Relaxed structures from a DFT study of an ordered monolayer of the alcohol C12H26O (R-OH → RO* + ½ H2, R = dodecyl) on bare TiN(100)

They can include metastable forms, forms that only their symmetry keeps from distorting, and reference structures, such as a clean host or a free molecule. Many lattices were held, and may come from another functional. Learned potentials proposed many of the starting structures, and made any amorphous part.

A slab (24 C, 50 H, 20 N, 2 O and 20 Ti atoms), relaxed in rev-vdW-DF2 with the first 20 atoms held:
116
Lattice="0 10.77 0 -4.1423 -0.8285 0 0 0 42" pbc="T T F"
Ti -2.071 -0.414 1
N 0 0 1
N -2.485 1.657 1
Ti -0.414 2.071 1
Ti -2.9 3.728 1
N -0.828 4.142 1
N -3.314 5.799 1
Ti -1.243 6.213 1
Ti -3.728 7.87 1
N -1.657 8.285 1
N -2.071 -0.414 3.112
Ti 0 0 3.112
Ti -2.485 1.657 3.112
N -0.414 2.071 3.112
N -2.9 3.728 3.112
Ti -0.828 4.142 3.112
Ti -3.314 5.799 3.112
N -1.243 6.214 3.112
N -3.728 7.87 3.112
Ti -1.657 8.285 3.112
N -4.139 -0.828 5.235
Ti -2.069 -0.412 5.234
Ti -0.41 2.069 5.231
Ti -2.891 3.691 5.221
N -0.827 4.146 5.236
N -3.312 5.794 5.236
Ti -1.248 6.247 5.221
Ti -3.727 7.873 5.228
N -2.482 1.651 5.273
N -1.656 8.291 5.27
Ti -4.14 -0.828 7.226
Ti -0.824 4.136 7.223
Ti -3.317 5.803 7.219
N -2.067 -0.412 7.327
N -0.415 2.073 7.346
N -2.899 3.743 7.34
N -1.236 6.197 7.34
N -3.731 7.867 7.339
Ti -2.483 1.668 7.598
Ti -1.65 8.279 7.578
O -2.578 1.707 9.424
O -1.74 8.191 9.402
H -3.297 6.983 10.061
H -0.664 4.162 10.194
H -0.138 1.789 10.323
H -4.125 9.251 10.318
C -2.582 7.749 10.439
C -3.446 1.662 10.528
C -4.024 3.024 10.92
H -3.226 3.789 10.88
C -3.349 8.922 11.038
H -1.957 7.268 11.219
H -2.635 9.756 11.152
H -2.878 1.265 11.394
C -0.467 3.764 12.332
H -2.014 5.282 12.281
H -0.599 8.629 12.276
H -1.263 0.297 12.359
H -1.208 2.941 12.369
C -3.988 8.604 12.389
H -0.417 5.893 12.742
C -1.111 5.039 12.872
H -3.795 2.635 13.021
C -0.489 10.658 13.036
H -3.869 -0.144 13.132
H -3.212 8.203 13.069
H -1.879 9.606 14.326
H -2.492 1.277 14.392
C -1.483 4.903 14.35
H -3.146 6.287 14.405
C -1.1 10.389 14.409
H -2.126 4.011 14.484
H -1.578 7.029 14.758
H -0.562 4.7 14.933
C -2.19 6.122 14.939
C -1.698 0.871 15.05
H -0.921 1.659 15.105
H -0.321 9.974 15.078
H -3.055 -0.152 16.394
C -2.272 0.631 16.445
H -3.66 2.294 16.439
C -2.464 5.986 16.437
H -0.037 8.13 16.515
H -3.046 5.062 16.619
H -2.637 8.107 16.84
H -1.502 5.851 16.971
C -3.21 7.178 17.036
H -1.477 0.223 17.1
C -2.856 1.89 17.087
H -2.075 2.676 17.126
C -3.407 1.653 18.492
H -0.045 1.696 18.453
H -0.666 4.133 18.515
C -3.458 7.041 18.537
H -1.032 9.185 18.623
H -4.031 6.112 18.729
H -3.632 9.158 18.953
H -2.6 1.248 19.134
C -3.985 2.909 19.144
H -2.488 6.915 19.057
C -0.062 9.057 19.144
H -3.212 3.702 19.163
H -1.131 2.706 20.54
C -0.362 3.501 20.563
H -1.779 5.158 20.607
C -0.314 8.917 20.646
H -2.028 10.261 20.749
H -0.896 7.995 20.83
H -0.471 0.275 21.103
H -3.68 2.281 21.189
C -0.943 4.76 21.206
H -3.49 7.949 21.166
C -1.051 10.117 21.24
H -0.182 5.554 21.281
H -1.324 4.562 22.22
H -1.234 9.992 22.319

A slab (24 C, 50 H, 20 N, 2 O and 20 Ti atoms), relaxed in rev-vdW-DF2 with the first 20 atoms held:
116
Lattice="5.7992 3.3138 0 -3.3138 5.7992 0 0 0 42" pbc="T T F"
N 0 0 1
Ti -0.414 2.071 1
N 1.657 2.485 1
Ti 3.728 2.9 1
N -0.828 4.142 1
Ti 1.243 4.556 1
N 3.314 4.971 1
Ti -1.243 6.213 1
N 0.828 6.628 1
Ti 2.9 7.042 1
Ti 0 0 3.112
N -0.414 2.071 3.112
Ti 1.657 2.485 3.112
N 3.728 2.9 3.112
Ti -0.828 4.142 3.112
N 1.243 4.557 3.112
Ti 3.314 4.971 3.112
N -1.243 6.213 3.112
Ti 0.828 6.628 3.112
N 2.9 7.042 3.112
Ti -0.377 2.093 5.224
Ti 3.693 2.9 5.223
N 5.788 3.315 5.241
Ti 1.211 4.526 5.223
N 3.315 4.971 5.245
Ti -1.246 6.214 5.227
N 0.839 6.624 5.243
Ti 2.936 7.045 5.224
N 1.66 2.481 5.278
N -0.831 4.144 5.277
Ti 3.314 4.972 7.227
Ti -3.305 5.795 7.232
Ti 0.819 6.632 7.222
N 3.749 2.902 7.341
N -1.241 6.218 7.314
N 2.876 7.032 7.338
N -0.415 2.061 7.367
N 1.247 4.568 7.353
Ti 1.674 2.488 7.592
Ti -0.834 4.13 7.557
O 1.886 2.567 9.42
O -1.106 4.268 9.395
H -2.632 5.693 9.472
H 3.505 3.808 9.812
C -2.151 4.885 10.097
C 2.653 3.31 10.339
H 1.42 5.077 10.344
H 2.85 7.459 10.327
H 3.116 2.611 11.069
C 1.812 4.345 11.076
H -0.787 6.196 11.072
H 0.247 1.401 11.326
C -1.65 5.571 11.359
H 0.924 3.833 11.487
H 3.446 5.6 11.781
C 0.612 0.641 12.044
H -1.269 4.801 12.056
C 2.574 5.058 12.196
H 5.535 3.343 12.333
H 1.293 6.8 12.279
H 2.989 4.306 12.897
H 2.076 1.923 12.978
C 1.675 6.024 12.972
C 1.188 1.336 13.279
H -0.194 3.002 13.301
H 0.781 5.474 13.325
H 3.217 7.287 13.832
C 0.212 2.255 14.01
H -1.748 6.37 13.987
H 4.295 2.59 14.245
C 2.339 6.704 14.17
H -0.659 1.67 14.363
H 1.729 3.559 14.832
H 2.735 5.931 14.857
C 1.378 7.618 14.935
C 0.861 2.974 15.193
H -0.495 4.658 15.259
H 0.5 7.028 15.261
H -2.914 5.578 15.825
H 1.278 2.221 15.892
C -0.088 3.897 15.954
C 2.006 8.303 16.148
H 3.949 4.18 16.213
H -0.961 3.316 16.309
H 1.441 5.183 16.789
H 2.399 7.532 16.841
C 4.353 3.415 16.906
C 0.57 4.598 17.142
H 3.479 2.827 17.244
H -0.767 6.297 17.215
H 0.075 1.378 17.761
H 0.979 3.837 17.835
C -0.384 5.517 17.904
C 4.998 4.111 18.105
H -1.273 4.939 18.221
H 3.646 5.8 18.188
H 5.401 3.343 18.796
H 1.138 6.763 18.811
C 4.052 5.032 18.875
C 0.245 6.189 19.125
H 2.228 2.09 19.163
H 3.176 4.453 19.229
H -0.214 2.993 19.709
H 0.615 5.411 19.822
C -0.721 7.115 19.865
C -1.082 2.41 20.067
H -1.614 6.539 20.167
H 3.344 7.416 20.179
H -0.671 1.642 20.75
H 4.103 2.572 20.819
C 3.764 6.637 20.837
C 3.21 1.984 21.091
H 2.916 6.067 21.252
H 2.497 2.666 21.583
H -1.527 3.83 21.673
H 0.21 7.032 21.835

A slab (24 C, 50 H, 20 N, 2 O and 20 Ti atoms), relaxed in rev-vdW-DF2 with the first 20 atoms held:
116
Lattice="0 10.77 0 -4.1423 -0.8285 0 0 0 42" pbc="T T F"
Ti -2.071 -0.414 1
N 0 0 1
N -2.485 1.657 1
Ti -0.414 2.071 1
Ti -2.9 3.728 1
N -0.828 4.142 1
N -3.314 5.799 1
Ti -1.243 6.213 1
Ti -3.728 7.87 1
N -1.657 8.285 1
N -2.071 -0.414 3.112
Ti 0 0 3.112
Ti -2.485 1.657 3.112
N -0.414 2.071 3.112
N -2.9 3.728 3.112
Ti -0.828 4.142 3.112
Ti -3.314 5.799 3.112
N -1.243 6.214 3.112
N -3.728 7.87 3.112
Ti -1.657 8.285 3.112
N -0.004 -0.001 5.232
Ti -0.415 2.071 5.226
Ti -2.893 3.695 5.227
N -0.829 4.148 5.238
N -3.314 5.795 5.239
Ti -1.251 6.251 5.228
Ti -3.733 7.87 5.228
Ti -2.075 10.353 5.226
N -2.486 1.65 5.267
N -1.661 8.291 5.267
Ti -0.006 -0.002 7.223
Ti -0.824 4.135 7.226
Ti -3.318 5.808 7.229
N -0.407 2.074 7.328
N -3.731 7.872 7.332
N -2.08 10.351 7.325
N -2.902 3.74 7.354
N -1.242 6.204 7.353
Ti -2.488 1.65 7.566
Ti -1.673 8.291 7.581
O -2.357 1.706 9.393
O -1.57 8.238 9.421
H -3.978 6.31 9.736
H -1.147 3.32 9.88
C -0.66 7.638 10.307
H -4.067 0.4 10.448
C -1.682 2.462 10.362
H -1.815 5.844 10.564
H -0.167 8.425 10.912
C -0.675 1.634 11.15
H -2.436 2.902 11.05
C -1.335 6.608 11.205
H -1.775 -0.221 11.319
H -3.713 4.597 11.585
H -0.122 2.329 11.811
H -2.147 7.107 11.765
C -1.292 0.517 11.986
C -0.357 5.94 12.169
H -3.616 9.314 12.255
H -1.562 4.182 12.525
H -2.098 0.936 12.621
H -3.978 5.886 12.762
C -0.265 10.595 12.884
C -1.015 4.938 13.116
H -1.362 8.754 13.195
H -3.379 2.921 13.431
H -3.896 -0.241 13.503
H -1.784 5.454 13.723
C -0.864 9.533 13.803
C -0.026 4.231 14.041
H -3.186 7.578 14.13
H -1.191 2.429 14.311
H -1.667 9.993 14.412
H -3.647 4.152 14.666
C -3.985 8.05 14.734
C -0.672 3.178 14.94
H -0.961 7.061 15.075
H -3.035 1.159 15.244
H -3.482 8.834 15.332
H -1.463 3.653 15.553
C -0.451 7.839 15.673
C -3.821 1.64 15.858
H -2.784 5.869 16.002
H -0.832 0.66 16.151
H -1.244 8.318 16.279
H -3.298 2.391 16.479
C -3.58 6.346 16.605
C -0.319 1.421 16.769
H -0.577 5.365 16.922
H -2.681 10.179 17.096
H -3.074 7.121 17.21
H -1.113 1.901 17.373
C -0.062 6.132 17.532
C -3.463 -0.093 17.701
H -2.417 4.127 17.859
H -0.855 6.613 18.137
H -0.48 9.712 18.053
H -2.937 0.675 18.298
C -3.206 4.616 18.464
C -4.096 9.655 18.646
H -0.233 3.656 18.758
H -2.303 8.498 18.965
H -2.688 5.377 19.076
H -0.733 0.213 19.253
C -3.857 3.581 19.38
C -3.088 8.982 19.575
H -2.082 2.363 19.763
H -0.506 4.903 19.974
H -0.069 7.975 19.957
H -2.57 9.758 20.168
C -2.883 2.876 20.323
C -3.704 7.948 20.518
H -3.399 2.119 20.937
H -2.399 3.592 21.007
H -2.935 7.478 21.153
H -0.309 9.238 21.184

A slab (12 C, 25 H, 12 N, 1 O and 12 Ti atoms), relaxed in rev-vdW-DF2 with the first 12 atoms held:
62
Lattice="-3.3138 5.7992 0 -4.1423 -0.8285 0 0 0 42" pbc="T T F"
Ti -2.071 -0.414 1
N 0 0 1
Ti -4.557 1.243 1
N -2.485 1.657 1
N -4.971 3.314 1
Ti -2.9 3.728 1
N -2.071 -0.414 3.112
Ti 0 0 3.112
N -4.557 1.243 3.112
Ti -2.485 1.657 3.112
Ti -4.971 3.314 3.112
N -2.9 3.728 3.112
Ti -2.08 -0.376 5.23
Ti -4.559 1.244 5.237
N -4.975 3.321 5.24
Ti -2.894 3.686 5.23
N -3.314 5.791 5.242
N -2.487 1.656 5.28
Ti -4.144 -0.822 7.23
Ti -4.974 3.307 7.239
N -4.551 1.242 7.348
N -2.908 3.743 7.354
N -5.387 5.372 7.359
Ti -2.489 1.657 7.587
O -2.384 1.71 9.421
H -4.8 3.144 9.745
H -4.665 0.801 10.325
H -6.461 3.283 10.402
C -1.52 2.104 10.455
C -5.482 2.792 10.553
H -1.941 1.738 11.412
H -4.071 5.129 11.38
C -4.891 3.188 11.906
H -3.903 2.704 12.033
H -5.737 5.177 11.962
C -4.755 4.692 12.132
H -5.536 2.768 12.703
H -4.257 0.345 13.122
C -4.259 5.017 13.543
H -1.799 1.199 13.66
H -3.277 4.529 13.707
C -0.821 0.71 13.839
H -4.947 4.557 14.28
H -3.658 2.133 14.861
C -4.51 0.184 15.266
H -5.358 2.173 15.341
H -3.535 -0.307 15.457
C -4.389 1.679 15.558
H -1.081 0.556 15.98
H -3.092 3.925 16.62
C -3.98 1.986 16.998
H -4.805 3.986 17.05
H -3.017 1.485 17.22
C -3.85 3.479 17.294
H -4.719 1.539 17.69
H -6.704 4.897 18.388
C -3.476 3.777 18.746
H -0.964 0.005 18.841
H -2.529 3.258 18.988
C -3.331 5.271 19.033
H -4.242 3.34 19.414
H -7.189 4.632 20.08

A slab (12 C, 25 H, 12 N, 1 O and 12 Ti atoms), relaxed in rev-vdW-DF2 with the first 12 atoms held:
62
Lattice="-3.3138 5.7992 0 -4.1423 -0.8285 0 0 0 42" pbc="T T F"
Ti -2.071 -0.414 1
N 0 0 1
Ti -4.557 1.243 1
N -2.485 1.657 1
N -4.971 3.314 1
Ti -2.9 3.728 1
N -2.071 -0.414 3.112
Ti 0 0 3.112
N -4.557 1.243 3.112
Ti -2.485 1.657 3.112
Ti -4.971 3.314 3.112
N -2.9 3.728 3.112
Ti -2.078 -0.366 5.231
Ti -4.554 1.245 5.238
N -4.972 3.324 5.243
Ti -2.889 3.683 5.23
N -3.31 5.792 5.24
N -2.484 1.659 5.281
Ti -4.144 -0.821 7.228
Ti -4.968 3.304 7.234
N -4.558 1.242 7.348
N -2.898 3.74 7.369
N -5.379 5.376 7.35
Ti -2.486 1.656 7.616
O -2.56 1.595 9.448
H -6.24 4.621 9.891
H -4.227 0.852 10.413
C -3.123 0.895 10.535
H -4.76 5.344 10.538
C -5.856 5.287 10.691
H -2.921 1.471 11.461
H -5.918 2.602 11.468
H -4.434 3.366 12.046
C -6.153 4.673 12.057
C -5.523 3.293 12.238
H -3.105 5.433 12.212
H -2.467 -0.449 12.85
H -1.298 1.466 13.123
C -5.754 2.718 13.636
H -3.991 1.467 13.693
H -2.7 3.452 13.821
C -5.079 1.369 13.873
H -5.387 3.441 14.392
H -4.206 5.353 14.795
H -3.56 -0.455 15.314
C -1.168 1.646 15.279
C -0.503 0.293 15.523
H -2.257 1.562 15.469
H -4.936 1.548 16.023
H -3.78 3.463 16.494
C -4.022 5.567 16.943
H -6.427 3.446 16.964
H -1.793 -0.305 17.155
C -3.365 4.212 17.198
H -0.311 0.506 17.667
H -3.311 1.594 18.191
C -3.547 3.716 18.633
H -1.812 2.392 18.706
C -2.9 2.354 18.878
H -4.628 3.666 18.865
H -3.122 4.464 19.33
H -3.067 2 19.907

A slab (12 C, 25 H, 12 N, 1 O and 12 Ti atoms), relaxed in rev-vdW-DF2 with the first 12 atoms held:
62
Lattice="-3.3138 5.7992 0 -4.1423 -0.8285 0 0 0 42" pbc="T T F"
Ti -2.071 -0.414 1
N 0 0 1
Ti -4.557 1.243 1
N -2.485 1.657 1
N -4.971 3.314 1
Ti -2.9 3.728 1
N -2.071 -0.414 3.112
Ti 0 0 3.112
N -4.557 1.243 3.112
Ti -2.485 1.657 3.112
Ti -4.971 3.314 3.112
N -2.9 3.728 3.112
Ti -2.07 -0.412 5.235
Ti -4.545 1.2 5.228
N -2.486 1.668 5.245
N -4.969 3.306 5.243
Ti -2.908 3.773 5.23
N -4.142 -0.827 5.278
Ti -2.483 1.651 7.235
Ti -4.973 3.319 7.232
N -2.074 -0.413 7.341
N -4.555 1.257 7.366
N -2.895 3.715 7.363
Ti -4.139 -0.825 7.584
O -3.396 5.714 9.419
H -5.114 4.745 10.035
H -3.565 3.885 10.367
C -4.057 4.885 10.352
H -5.051 0.937 11.112
H -2.442 0.983 11.538
C -4.012 5.506 11.741
C -1.378 1.072 11.837
H -7.098 4.771 12.055
H -4.487 4.803 12.453
H -5.666 2.896 12.712
C -1.273 1.646 13.249
H -3.021 2.923 13.201
C -1.942 3.003 13.441
H -4.346 0.899 13.525
H -1.709 0.925 13.969
H -6.175 4.805 14.384
C -5.909 2.713 14.861
H -3.515 4.818 14.882
H -4.828 2.79 15.088
C -6.575 4.065 15.104
H -2.169 2.802 15.582
H -3.316 0.88 16.007
H -0.669 0.912 16.497
C -6.387 4.597 16.525
C -3.733 0.158 16.737
H -5.306 4.671 16.753
H -6.8 3.871 17.253
H -3.806 2.775 17.535
C -3.568 0.722 18.148
H -5.297 2.012 18.076
C -4.219 2.097 18.304
H -2.49 0.792 18.395
H -4.004 0.017 18.884
C -4.031 2.718 19.687
H -4.525 3.701 19.757
H -2.962 2.862 19.916
H -4.455 2.072 20.474

A slab (24 C, 50 H, 28 N, 2 O and 28 Ti atoms), relaxed in rev-vdW-DF2 with the first 28 atoms held:
132
Lattice="-5.7992 7.4561 0 -5.7992 -3.3138 0 0 0 42" pbc="T T F"
Ti -6.214 -1.243 1
N -4.142 -0.829 1
Ti -2.071 -0.414 1
N 0 0 1
N -6.628 0.828 1
Ti -4.557 1.243 1
N -2.485 1.657 1
N -9.113 2.485 1
Ti -7.042 2.9 1
N -4.971 3.314 1
Ti -2.9 3.728 1
Ti -9.527 4.556 1
N -7.456 4.971 1
Ti -5.385 5.385 1
N -6.214 -1.243 3.112
Ti -4.142 -0.829 3.112
N -2.071 -0.414 3.112
Ti 0 0 3.112
Ti -6.628 0.828 3.112
N -4.557 1.243 3.112
Ti -2.485 1.657 3.112
Ti -9.113 2.485 3.112
N -7.042 2.9 3.112
Ti -4.971 3.314 3.112
N -2.9 3.728 3.112
N -9.527 4.557 3.112
Ti -7.456 4.971 3.112
N -5.385 5.385 3.112
Ti -6.177 -1.228 5.228
Ti -2.101 -0.413 5.225
N -0.006 -0.003 5.24
N -6.639 0.826 5.238
Ti -4.56 1.243 5.237
N -2.476 1.662 5.245
N -9.107 2.492 5.244
Ti -7.006 2.901 5.221
Ti -2.934 3.717 5.222
Ti -9.533 4.584 5.224
N -7.457 4.972 5.239
Ti -5.383 5.366 5.22
N -4.142 -0.821 5.277
N -4.97 3.312 5.276
Ti -5.792 -3.297 7.235
Ti -6.616 0.833 7.24
Ti -2.497 1.657 7.232
Ti -9.119 2.47 7.223
Ti -7.455 4.972 7.228
N -7.062 2.901 7.34
N -9.52 4.547 7.349
N -6.228 -1.243 7.355
N -2.056 -0.407 7.359
N -8.692 0.421 7.357
N -4.553 1.239 7.354
N -5.385 5.395 7.367
Ti -4.136 -0.836 7.579
Ti -4.983 3.331 7.585
O -4.118 -0.986 9.433
O -5.043 3.227 9.424
H -6.384 0.731 9.54
H -11.004 3.915 9.542
H -8.776 4.85 10.054
C -3.882 -2.024 10.35
H -4.224 1.544 10.301
C -6.366 1.404 10.43
H -7.253 2.063 10.375
C -5.084 2.235 10.419
C -10.87 4.482 10.49
H -5.99 -2.381 10.645
H -1.943 2.318 10.842
H -6.188 5.214 10.878
H -3.657 -1.582 11.344
H -4.981 2.729 11.406
H -9.778 2.868 11.444
C -10.693 3.468 11.619
H -5.506 -0.126 11.669
C -6.412 0.506 11.664
C -7.647 -0.384 11.762
H -8.559 0.243 11.798
C -6.093 5.849 11.781
H -7.019 6.454 11.841
H -3.152 0.502 12.262
H -7.352 3.429 12.331
H -6.35 1.137 12.571
H -10.523 4.014 12.569
H -6.676 -1.924 12.927
C -1.788 2.017 12.989
H -5.073 4.344 12.96
C -5.99 4.963 13.023
C -3.005 1.114 13.173
C -7.204 4.06 13.23
H -3.916 1.738 13.267
H -8.114 4.685 13.31
H -4.293 -1.306 13.718
H -8.459 1.636 13.783
H -7.455 -0.675 13.896
H -5.855 5.603 13.918
H -1.995 -0.44 14.291
C -2.893 0.201 14.393
H -6.178 2.547 14.39
C -7.092 3.17 14.466
C -4.122 -0.678 14.615
H -5.022 -0.037 14.705
C -8.306 2.267 14.68
H -9.216 2.892 14.765
H -5.409 -3.082 15.171
H -2.717 0.818 15.296
H -3.751 3.148 15.252
H -6.944 3.803 15.364
C -4.011 -1.575 15.847
H -7.273 0.752 15.831
H -8.909 5.243 15.755
C -8.184 1.377 15.916
C -5.236 -2.459 16.071
C -3.598 3.79 16.142
H -6.136 -1.822 16.173
H -4.508 4.414 16.222
H -6.513 5.875 16.614
H -3.845 -0.947 16.744
H -4.891 1.376 16.75
H -8.028 2.012 16.81
H -10.004 3.466 17.193
H -2.575 2.277 17.299
C -10.912 4.09 17.296
C -3.478 2.911 17.387
C -6.334 6.509 17.5
C -4.708 2.034 17.615
H -1.446 -0.346 17.658
H -5.612 2.651 17.753
H -4.952 -2.742 18.194
H -3.31 3.556 18.27
H -6.214 5.843 18.37
H -4.598 1.395 18.506

A slab (24 C, 50 H, 28 N, 2 O and 28 Ti atoms), relaxed in rev-vdW-DF2 with the first 28 atoms held:
132
Lattice="-5.7992 7.4561 0 -5.7992 -3.3138 0 0 0 42" pbc="T T F"
Ti -6.214 -1.243 1
N -4.142 -0.829 1
Ti -2.071 -0.414 1
N 0 0 1
N -6.628 0.828 1
Ti -4.557 1.243 1
N -2.485 1.657 1
N -9.113 2.485 1
Ti -7.042 2.9 1
N -4.971 3.314 1
Ti -2.9 3.728 1
Ti -9.527 4.556 1
N -7.456 4.971 1
Ti -5.385 5.385 1
N -6.214 -1.243 3.112
Ti -4.142 -0.829 3.112
N -2.071 -0.414 3.112
Ti 0 0 3.112
Ti -6.628 0.828 3.112
N -4.557 1.243 3.112
Ti -2.485 1.657 3.112
Ti -9.113 2.485 3.112
N -7.042 2.9 3.112
Ti -4.971 3.314 3.112
N -2.9 3.728 3.112
N -9.527 4.557 3.112
Ti -7.456 4.971 3.112
N -5.385 5.385 3.112
N -5.793 -3.305 5.244
Ti -6.216 -1.217 5.222
N -4.143 -0.827 5.236
Ti -2.071 -0.435 5.222
Ti -8.66 0.428 5.22
Ti -4.594 1.239 5.223
N -2.493 1.653 5.243
N -9.125 2.484 5.243
Ti -7.043 2.902 5.234
N -4.961 3.319 5.24
Ti -9.491 4.562 5.223
Ti -5.428 5.376 5.221
N -6.629 0.835 5.278
N -7.458 4.968 5.278
Ti -4.136 -0.826 7.232
Ti -2.481 1.674 7.224
Ti -9.097 2.488 7.231
Ti -4.983 3.313 7.224
Ti -5.808 7.445 7.226
N -4.545 1.253 7.343
N -5.378 5.391 7.339
N -6.21 -1.254 7.359
N -2.073 -0.4 7.367
N -7.039 2.895 7.355
N -2.912 3.73 7.361
N -9.539 4.555 7.361
Ti -6.619 0.812 7.605
Ti -7.46 4.983 7.617
O -6.552 0.658 9.45
O -7.39 4.924 9.451
H -3.867 0.005 9.694
H -4.681 4.775 9.795
H -5.988 -1.221 10.108
H -6.574 3.233 10.312
C -5.915 -0.153 10.413
C -6.672 4.322 10.508
C -4.451 0.24 10.609
H -4.406 1.342 10.711
C -5.292 4.952 10.701
H -5.413 6.051 10.777
H -1.744 -0.085 11.127
H -8.366 1.585 11.19
H -6.455 -0.055 11.377
H -7.262 4.433 11.441
H -3.721 -1.514 11.66
C -3.768 -0.418 11.807
H -4.426 3.324 11.835
C -4.547 4.421 11.923
C -2.357 0.134 12.025
H -2.413 1.239 12.098
C -8.972 1.753 12.102
H -9.097 2.851 12.191
H -6.247 1.805 12.642
H -11.244 4.205 12.619
H -4.374 -0.25 12.719
H -5.156 4.586 12.833
H -8.071 0.133 13.216
H -7.35 5.946 13.187
C -1.657 -0.411 13.27
C -8.22 1.227 13.324
C -0.283 0.217 13.511
H -6.198 -1.998 13.611
C -6.866 1.898 13.555
H -7.018 2.985 13.704
H -4.112 1.837 14.081
H -9.159 4.301 14.103
H -2.297 -0.236 14.157
H -8.848 1.353 14.228
H -5.972 0.231 14.605
H -5.247 6.03 14.646
C -6.106 1.322 14.75
C -11.167 3.813 14.747
C -4.741 1.969 14.983
C -9.799 4.448 14.995
H -4.117 -1.912 15.101
H -4.868 3.063 15.103
H -2.005 1.895 15.536
H -7.075 4.384 15.592
H -6.008 7.276 15.638
H -6.724 1.428 15.662
H -3.893 0.309 16.083
H -8.968 2.795 16.117
C -4.008 1.406 16.201
C -9.086 3.891 16.228
C -2.634 2.03 16.438
C -7.717 4.52 16.484
H -2.744 3.125 16.568
H -7.833 5.615 16.607
H -5.683 -1.359 17.01
H -4.634 1.547 17.103
H -9.727 4.038 17.119
H -4.972 4.438 17.08
H -1.796 0.356 17.517
H -6.894 2.852 17.584
C -1.908 1.448 17.652
C -7.004 3.946 17.71
C -6.337 -1.232 17.89
C -5.632 4.575 17.953
H -6.428 -0.149 18.076
H -5.719 5.66 18.13
H -2.541 1.579 18.55
H -7.643 4.087 18.601
H -5.824 -1.68 18.756
H -5.128 4.132 18.827

A slab (24 C, 50 H, 28 N, 2 O and 28 Ti atoms), relaxed in rev-vdW-DF2 with the first 28 atoms held:
132
Lattice="-5.7992 7.4561 0 -5.7992 -3.3138 0 0 0 42" pbc="T T F"
Ti -6.214 -1.243 1
N -4.142 -0.829 1
Ti -2.071 -0.414 1
N 0 0 1
N -6.628 0.828 1
Ti -4.557 1.243 1
N -2.485 1.657 1
N -9.113 2.485 1
Ti -7.042 2.9 1
N -4.971 3.314 1
Ti -2.9 3.728 1
Ti -9.527 4.556 1
N -7.456 4.971 1
Ti -5.385 5.385 1
N -6.214 -1.243 3.112
Ti -4.142 -0.829 3.112
N -2.071 -0.414 3.112
Ti 0 0 3.112
Ti -6.628 0.828 3.112
N -4.557 1.243 3.112
Ti -2.485 1.657 3.112
Ti -9.113 2.485 3.112
N -7.042 2.9 3.112
Ti -4.971 3.314 3.112
N -2.9 3.728 3.112
N -9.527 4.557 3.112
Ti -7.456 4.971 3.112
N -5.385 5.385 3.112
N -5.795 -3.308 5.244
Ti -6.215 -1.217 5.224
N -4.144 -0.826 5.239
Ti -2.072 -0.434 5.225
Ti -8.664 0.426 5.219
Ti -4.589 1.24 5.223
N -2.492 1.654 5.245
N -9.124 2.485 5.242
Ti -7.04 2.898 5.227
N -4.961 3.318 5.24
Ti -9.495 4.563 5.227
Ti -5.426 5.375 5.222
N -6.628 0.834 5.273
N -7.459 4.968 5.279
Ti -4.146 -0.825 7.241
Ti -2.479 1.67 7.226
Ti -9.099 2.485 7.23
Ti -4.981 3.314 7.233
Ti -5.804 7.441 7.229
N -7.04 2.888 7.336
N -5.373 5.392 7.336
N -6.214 -1.25 7.35
N -2.074 -0.399 7.373
N -4.543 1.252 7.354
N -2.914 3.728 7.353
N -9.539 4.554 7.378
Ti -6.623 0.83 7.586
Ti -7.471 4.983 7.567
O -6.617 0.684 9.433
O -7.272 4.873 9.419
H -5.478 3.805 9.533
H -4.392 -0.714 9.717
H -6.895 -1.325 9.857
H -5.144 6.311 9.961
C -6.171 4.429 10.165
C -6.458 -0.406 10.31
C -4.99 -0.652 10.654
H -9.193 1.384 10.685
C -5.376 5.583 10.765
H -6.513 3.739 10.961
H -4.886 -1.645 11.132
H -2.297 0.222 11.097
H -4.483 1.412 11.065
H -7.022 -0.203 11.243
C -4.082 5.13 11.441
H -8.907 3.749 11.457
H -6.022 6.113 11.49
C -4.406 0.425 11.563
C -2.962 0.159 11.982
H -7.196 2.075 12.207
C -9.173 2.953 12.181
H -4.306 4.312 12.156
H -2.871 -0.883 12.348
H -5.039 0.488 12.471
H -6.176 -2.368 12.631
H -2.598 2.164 12.714
C -7.918 2.503 12.929
H -9.879 3.412 12.901
H -7.034 4.478 13.034
C -2.486 1.12 13.071
C -1.043 0.886 13.511
H -8.178 1.679 13.624
H -5.257 2.795 13.666
C -7.251 3.633 13.716
H -0.939 -0.149 13.895
H -3.156 1.03 13.949
H -4.254 -1.554 14.112
H -6.486 -0.407 14.196
C -5.963 3.204 14.416
H -7.964 4.029 14.465
H -5.034 5.158 14.492
C -6.365 -1.442 14.575
C -4.912 -1.659 14.996
H -6.184 2.367 15.108
H -3.304 3.461 15.172
C -5.281 4.333 15.19
H -4.784 -2.703 15.345
H -7.021 -1.517 15.464
H -2.338 -0.85 15.626
H -4.569 0.344 15.74
C -4.011 3.884 15.912
H -5.992 4.76 15.923
H -8.904 2.534 16.007
C -4.446 -0.7 16.091
C -2.995 -0.924 16.514
H -7.132 0.849 16.574
H -4.259 3.055 16.604
C -9.116 1.688 16.691
H -8.679 5.496 16.892
H -5.106 -0.803 16.975
H -0.384 -0.105 17.124
H -2.625 1.091 17.197
C -7.811 1.24 17.352
H -9.806 2.085 17.462
H -6.904 3.22 17.474
C -2.511 0.059 17.58
C -1.06 -0.181 17.992
H -8.019 0.389 18.029
C -7.114 2.357 18.128
H -6.733 6.266 18.42
H -3.169 -0.01 18.466
H -6.155 2.019 18.553
H -0.721 0.548 18.745
H -7.742 2.716 18.959
